{"compound": "Ti5V3Al2N6", "space_group": "P3m1, no. 156", "system": "Hf dopant on a Ti site (site 3 of 5), 5% Hf-doped", "method": "r2SCAN+SOC", "electronic DOS in a window of about ±0.4 eV centered on the Fermi energy [states/eV per atom]": 0.512}
{"compound": "MgPt7", "space_group": "Fm-3m", "system": "Ag substituting for Pt (next to 12 Pt), 1 in 28", "method": "r²SCAN", "electronic DOS in a window of about ±0.4 eV centered on the Fermi energy [states/eV per atom]": 0.961}
{"compound": "Ta2Co", "space_group": "I4/mcm, no. 140", "method": "AM05", "electronic DOS in a window of about ±0.4 eV centered on the Fermi energy [states/eV per atom]": 0.928}
{"compound": "Ag5Cu3", "space_group": "Pmm2, no. 25", "system": "Li dopant on a Cu site (site 2 of 2), substituted fraction x = 1/12", "method": "r²SCAN", "electronic DOS in a window of about ±0.4 eV centered on the Fermi energy [states/eV per atom]": 0.270}